Computed values

| Compound | Space group | System | Functional | Density of states N(E) averaged over approximately EF ± 0.2 eV [states/eV per atom] |
|---|---|---|---|---|
| titanium indium tin carbide Ti₄InSnC₂ | No. 187 | with the lattice vectors of Ti₄InAlC₂ | SCAN | 0.350 |
| A15 Nb3Ge | Pm-3n | - | DFT-PBEsol | 1.410 |